Relaxed structures from a DFT study of CH3C(CH2)CH3 adsorbed on Hf/N-terminated HfN(100)

They can include metastable forms and reference structures, such as a clean host or a free molecule. Learned potentials proposed many of the starting structures, and made any amorphous part.

A slab (C4H8Hf40N40), relaxed in rev-vdW-DF2 with the first 40 atoms held:
92
Lattice="10.1277 0 0 0 10.1277 0 0 0 25" pbc="T T F"
N 0.01 0 6
Hf 5.074 0 6
N 3.048 1.013 6
Hf 8.112 1.013 6
Hf 1.023 2.026 6
N 6.087 2.026 6
Hf 4.061 3.038 6
N 9.125 3.038 6
N 2.035 4.051 6
Hf 7.099 4.051 6
Hf 0.01 5.064 6
N 5.074 5.064 6
Hf 3.048 6.077 6
N 8.112 6.077 6
N 1.023 7.089 6
Hf 6.087 7.089 6
N 4.061 8.102 6
Hf 9.125 8.102 6
Hf 2.035 9.115 6
N 7.099 9.115 6
Hf 0.01 0 8.265
N 5.074 0 8.265
Hf 3.048 1.013 8.265
N 8.112 1.013 8.265
N 1.023 2.026 8.265
Hf 6.087 2.026 8.265
N 4.061 3.038 8.265
Hf 9.125 3.038 8.265
Hf 2.035 4.051 8.265
N 7.099 4.051 8.265
N 0.01 5.064 8.265
Hf 5.074 5.064 8.265
N 3.048 6.077 8.265
Hf 8.112 6.077 8.265
Hf 1.023 7.089 8.265
N 6.087 7.089 8.265
Hf 4.061 8.102 8.265
N 9.125 8.102 8.265
N 2.035 9.115 8.265
Hf 7.099 9.115 8.265
Hf 5.049 0.013 10.546
N 3.043 1.015 10.547
Hf 8.11 1.015 10.525
Hf 1.045 2.014 10.54
Hf 4.056 3.023 10.533
Hf 7.096 4.052 10.527
Hf 0.007 5.063 10.527
Hf 3.05 6.077 10.532
Hf 6.09 7.09 10.528
Hf 9.131 8.098 10.522
Hf 2.046 9.126 10.532
N 0.013 -0.001 10.562
N 6.086 2.025 10.552
N 9.13 3.035 10.56
N 2.038 4.049 10.561
N 5.071 5.06 10.557
N 8.111 6.077 10.554
N 1.028 7.093 10.559
N 4.064 8.101 10.552
N 7.095 9.119 10.555
Hf 0.007 0 12.711
Hf 6.091 2.024 12.712
Hf 9.122 3.04 12.713
Hf 2.031 4.056 12.713
Hf 5.076 5.067 12.71
Hf 8.114 6.076 12.715
Hf 1.022 7.085 12.712
Hf 4.066 8.097 12.713
Hf 7.106 9.11 12.708
Hf 3.068 1.003 12.825
N 8.119 1.011 12.844
N 0.995 2.04 12.813
N 4.066 3.042 12.839
N 0.012 5.061 12.848
N 6.091 7.088 12.848
N 9.129 8.099 12.844
N 2.036 9.108 12.839
N 5.102 10.114 12.805
N 7.098 4.052 12.853
N 3.05 6.076 12.856
H 5.943 0.983 15.175
H 4.809 8.842 15.179
C 2.603 1.236 15.344
H 1.678 0.662 15.431
H 2.508 2.321 15.436
C 3.829 0.622 15.497
H 4.953 2.477 15.483
H 3.018 8.738 15.476
C 5.081 1.413 15.736
C 3.945 9.273 15.735
H 5.383 1.356 16.798
H 4.164 9.065 16.799

A slab (C4H8Hf40N40), relaxed in rev-vdW-DF2 with the first 40 atoms held:
92
Lattice="10.1277 0 0 0 10.1277 0 0 0 25" pbc="T T F"
N 0.01 0 6
Hf 5.074 0 6
N 3.048 1.013 6
Hf 8.112 1.013 6
Hf 1.023 2.026 6
N 6.087 2.026 6
Hf 4.061 3.038 6
N 9.125 3.038 6
N 2.035 4.051 6
Hf 7.099 4.051 6
Hf 0.01 5.064 6
N 5.074 5.064 6
Hf 3.048 6.077 6
N 8.112 6.077 6
N 1.023 7.089 6
Hf 6.087 7.089 6
N 4.061 8.102 6
Hf 9.125 8.102 6
Hf 2.035 9.115 6
N 7.099 9.115 6
Hf 0.01 0 8.265
N 5.074 0 8.265
Hf 3.048 1.013 8.265
N 8.112 1.013 8.265
N 1.023 2.026 8.265
Hf 6.087 2.026 8.265
N 4.061 3.038 8.265
Hf 9.125 3.038 8.265
Hf 2.035 4.051 8.265
N 7.099 4.051 8.265
N 0.01 5.064 8.265
Hf 5.074 5.064 8.265
N 3.048 6.077 8.265
Hf 8.112 6.077 8.265
Hf 1.023 7.089 8.265
N 6.087 7.089 8.265
Hf 4.061 8.102 8.265
N 9.125 8.102 8.265
N 2.035 9.115 8.265
Hf 7.099 9.115 8.265
Hf 8.106 1.011 10.527
Hf 1.025 2.026 10.524
Hf 4.066 3.037 10.529
Hf 7.11 4.07 10.53
Hf 0.001 5.097 10.517
Hf 3.023 6.092 10.53
Hf 6.104 7.077 10.53
Hf 9.137 8.069 10.515
Hf 2.022 9.09 10.532
Hf 5.066 10.124 10.531
N 3.042 1.006 10.553
N 6.09 2.029 10.554
N 9.128 3.046 10.562
N 2.03 4.056 10.562
N 5.067 5.066 10.569
N 8.119 6.08 10.58
N 1.015 7.087 10.578
N 4.064 8.098 10.567
N 7.104 9.109 10.564
N 0.004 10.12 10.562
Hf 0.006 0.011 12.705
Hf 3.05 1.015 12.707
Hf 6.082 2.02 12.709
Hf 9.123 3.027 12.709
Hf 2.038 4.036 12.705
N 0.02 5.026 12.742
Hf 5.07 5.055 12.717
Hf 4.059 8.106 12.718
N 9.118 8.141 12.726
Hf 7.094 9.123 12.714
N 7.101 4.053 12.848
N 3.035 6.075 12.844
N 6.087 7.088 12.843
N 2.024 9.105 12.848
N 8.11 1.008 12.853
N 1.023 2.027 12.851
N 4.062 3.039 12.859
Hf 8.113 6.074 12.924
N 5.067 10.122 12.861
Hf 1.001 7.088 12.987
C 8.895 6.403 15.106
C 0.271 6.826 15.14
H 8.157 8.467 15.249
H 9.305 4.271 15.442
H 0.876 6.028 15.62
H 6.958 7.238 15.768
C 8.035 7.488 15.763
H 0.413 7.712 15.793
H 7.641 4.752 15.882
C 8.694 5.09 15.877
H 8.338 7.672 16.818
H 9.021 5.181 16.936

A slab (C4H8Hf40N40), relaxed in rev-vdW-DF2 with the first 40 atoms held:
92
Lattice="10.1277 0 0 0 10.1277 0 0 0 25" pbc="T T F"
N 0.01 0 6
Hf 5.074 0 6
N 3.048 1.013 6
Hf 8.112 1.013 6
Hf 1.023 2.026 6
N 6.087 2.026 6
Hf 4.061 3.038 6
N 9.125 3.038 6
N 2.035 4.051 6
Hf 7.099 4.051 6
Hf 0.01 5.064 6
N 5.074 5.064 6
Hf 3.048 6.077 6
N 8.112 6.077 6
N 1.023 7.089 6
Hf 6.087 7.089 6
N 4.061 8.102 6
Hf 9.125 8.102 6
Hf 2.035 9.115 6
N 7.099 9.115 6
Hf 0.01 0 8.265
N 5.074 0 8.265
Hf 3.048 1.013 8.265
N 8.112 1.013 8.265
N 1.023 2.026 8.265
Hf 6.087 2.026 8.265
N 4.061 3.038 8.265
Hf 9.125 3.038 8.265
Hf 2.035 4.051 8.265
N 7.099 4.051 8.265
N 0.01 5.064 8.265
Hf 5.074 5.064 8.265
N 3.048 6.077 8.265
Hf 8.112 6.077 8.265
Hf 1.023 7.089 8.265
N 6.087 7.089 8.265
Hf 4.061 8.102 8.265
N 9.125 8.102 8.265
N 2.035 9.115 8.265
Hf 7.099 9.115 8.265
Hf 5.077 0.012 10.526
Hf 8.114 0.996 10.534
Hf 1.032 2.034 10.534
N 6.083 2.036 10.545
Hf 4.046 3.049 10.531
Hf 7.101 4.044 10.521
Hf 0.037 5.078 10.51
Hf 3.018 6.077 10.514
Hf 6.089 7.096 10.516
Hf 9.159 8.081 10.534
Hf 2.02 9.084 10.534
N 3.047 1.003 10.572
N 9.128 3.037 10.559
N 2.033 4.055 10.613
N 5.069 5.068 10.559
N 8.117 6.072 10.561
N 1.023 7.088 10.574
N 4.062 8.103 10.562
N 7.111 9.102 10.554
N 0.013 10.126 10.571
Hf 3.058 1.026 12.721
Hf 6.092 2.017 12.705
Hf 9.104 3.017 12.699
N 10.048 5.041 12.718
Hf 5.092 5.062 12.698
N 3.141 6.118 12.732
Hf 8.105 6.078 12.706
Hf 4.083 8.117 12.703
Hf 7.093 9.127 12.704
Hf 0.014 10.099 12.722
N 7.103 4.044 12.848
N 6.095 7.09 12.842
N 9.138 8.085 12.81
N 2.039 9.092 12.826
N 5.07 0.004 12.862
N 8.122 0.997 12.865
N 1.024 2.022 12.855
N 4.054 3.048 12.857
Hf 2.02 4.082 12.874
Hf 1.071 6.95 13.045
C 1.592 5.274 14.927
H 0.957 4.436 15.293
H 9.05 5.814 15.309
C 0.964 6.625 15.28
H 2.612 5.185 15.351
H 2.875 7.585 15.767
C 9.698 6.507 15.887
H 9.186 7.483 15.935
C 1.848 7.499 16.165
H 1.448 8.523 16.255
H 9.731 6.094 16.919
H 1.935 7.083 17.192

A slab (C4H8Hf40N40), relaxed in rev-vdW-DF2 with the first 40 atoms held:
92
Lattice="10.1277 0 0 0 10.1277 0 0 0 25" pbc="T T F"
N 0.01 0 6
Hf 5.074 0 6
N 3.048 1.013 6
Hf 8.112 1.013 6
Hf 1.023 2.026 6
N 6.087 2.026 6
Hf 4.061 3.038 6
N 9.125 3.038 6
N 2.035 4.051 6
Hf 7.099 4.051 6
Hf 0.01 5.064 6
N 5.074 5.064 6
Hf 3.048 6.077 6
N 8.112 6.077 6
N 1.023 7.089 6
Hf 6.087 7.089 6
N 4.061 8.102 6
Hf 9.125 8.102 6
Hf 2.035 9.115 6
N 7.099 9.115 6
Hf 0.01 0 8.265
N 5.074 0 8.265
Hf 3.048 1.013 8.265
N 8.112 1.013 8.265
N 1.023 2.026 8.265
Hf 6.087 2.026 8.265
N 4.061 3.038 8.265
Hf 9.125 3.038 8.265
Hf 2.035 4.051 8.265
N 7.099 4.051 8.265
N 0.01 5.064 8.265
Hf 5.074 5.064 8.265
N 3.048 6.077 8.265
Hf 8.112 6.077 8.265
Hf 1.023 7.089 8.265
N 6.087 7.089 8.265
Hf 4.061 8.102 8.265
N 9.125 8.102 8.265
N 2.035 9.115 8.265
Hf 7.099 9.115 8.265
Hf 5.075 0.003 10.527
Hf 8.114 1.01 10.528
Hf 1.036 2.051 10.546
Hf 4.046 3.043 10.533
Hf 7.1 4.05 10.532
N 2.038 4.057 10.547
Hf 0.021 5.054 10.532
Hf 3.037 6.055 10.54
Hf 6.086 7.093 10.526
Hf 9.121 8.096 10.522
Hf 2.038 9.117 10.525
N 0.014 0.005 10.555
N 3.049 1.014 10.552
N 6.083 2.029 10.557
N 9.124 3.036 10.552
N 5.072 5.062 10.562
N 8.115 6.072 10.559
N 1.022 7.087 10.562
N 4.058 8.097 10.56
N 7.1 9.116 10.554
Hf 3.047 1.009 12.712
Hf 6.091 2.023 12.71
Hf 9.121 3.035 12.713
Hf 5.079 5.069 12.713
Hf 8.108 6.078 12.712
Hf 1.023 7.093 12.711
Hf 4.064 8.106 12.713
Hf 7.1 9.113 12.715
Hf 0.006 10.122 12.707
N 8.111 1.01 12.848
N 1.01 1.998 12.805
N 4.065 3.034 12.838
Hf 2.027 4.033 12.826
N 0.004 5.064 12.839
N 3.063 6.106 12.812
N 6.085 7.088 12.848
N 9.123 8.099 12.844
N 2.034 9.109 12.844
N 5.076 0.002 12.853
N 7.099 4.05 12.856
H 2.011 1.169 15.174
H 9.871 2.3 15.182
C 2.264 4.511 15.338
H 3.348 4.608 15.432
H 1.688 5.435 15.429
H 3.507 2.159 15.474
C 1.651 3.284 15.49
H 9.765 4.092 15.472
C 2.443 2.033 15.73
C 0.175 3.167 15.732
H 2.391 1.735 16.794
H 10.098 2.954 16.799

A slab (C4H8Hf40N40), relaxed in rev-vdW-DF2 with the first 40 atoms held:
92
Lattice="10.1277 0 0 0 10.1277 0 0 0 25" pbc="T T F"
N 0.01 0 6
Hf 5.074 0 6
N 3.048 1.013 6
Hf 8.112 1.013 6
Hf 1.023 2.026 6
N 6.087 2.026 6
Hf 4.061 3.038 6
N 9.125 3.038 6
N 2.035 4.051 6
Hf 7.099 4.051 6
Hf 0.01 5.064 6
N 5.074 5.064 6
Hf 3.048 6.077 6
N 8.112 6.077 6
N 1.023 7.089 6
Hf 6.087 7.089 6
N 4.061 8.102 6
Hf 9.125 8.102 6
Hf 2.035 9.115 6
N 7.099 9.115 6
Hf 0.01 0 8.265
N 5.074 0 8.265
Hf 3.048 1.013 8.265
N 8.112 1.013 8.265
N 1.023 2.026 8.265
Hf 6.087 2.026 8.265
N 4.061 3.038 8.265
Hf 9.125 3.038 8.265
Hf 2.035 4.051 8.265
N 7.099 4.051 8.265
N 0.01 5.064 8.265
Hf 5.074 5.064 8.265
N 3.048 6.077 8.265
Hf 8.112 6.077 8.265
Hf 1.023 7.089 8.265
N 6.087 7.089 8.265
Hf 4.061 8.102 8.265
N 9.125 8.102 8.265
N 2.035 9.115 8.265
Hf 7.099 9.115 8.265
Hf 5.06 0.027 10.512
Hf 8.103 1.022 10.534
Hf 1.055 2.009 10.534
Hf 4.061 3.007 10.513
Hf 7.089 4.035 10.53
Hf 10.126 5.067 10.527
Hf 3.041 6.078 10.516
N 8.102 6.072 10.546
Hf 6.094 7.09 10.52
Hf 9.142 8.104 10.534
Hf 2.057 9.149 10.534
N 0.012 0.003 10.571
N 3.05 1.013 10.573
N 6.083 2.022 10.613
N 9.135 3.037 10.572
N 2.035 4.051 10.561
N 5.07 5.059 10.558
N 1.035 7.101 10.554
N 4.066 8.107 10.562
N 7.1 9.117 10.559
Hf 0.04 0.004 12.722
Hf 9.112 3.049 12.72
N 4.02 3.129 12.729
Hf 2.02 4.071 12.703
Hf 5.075 5.081 12.697
Hf 8.121 6.081 12.705
Hf 1.011 7.083 12.705
Hf 4.06 8.092 12.704
Hf 7.121 9.095 12.7
N 5.096 10.036 12.724
N 1.044 2.029 12.822
N 3.048 6.084 12.843
N 6.094 7.092 12.847
N 2.055 9.13 12.815
N 8.116 1.014 12.855
Hf 6.058 2.012 12.874
N 7.09 4.044 12.856
N 0.006 5.06 12.863
N 9.141 8.112 12.865
Hf 3.189 1.062 13.047
C 4.867 1.606 14.927
H 5.667 0.933 15.309
C 3.481 1.063 15.288
H 5.011 2.629 15.333
H 4.179 9.114 15.434
H 2.621 3.048 15.655
H 2.522 9.372 16.04
C 3.524 9.829 15.972
C 2.64 2.038 16.106
H 1.593 1.701 16.193
H 3.932 9.901 17.004
H 3.04 2.158 17.136
